First-principles data

RPBE gives LuPt2B (space group P6222) (remark: +1.32 eV and +1.70 eV on other faces) a RPBE adsorption energy of H relative to that of S of 1.49 eV.
RPBE predicts that PtIn (space group C2/m) (remark: +0.29 eV on another face) has a RPBE adsorption energy of H relative to that of S of 0.59 eV.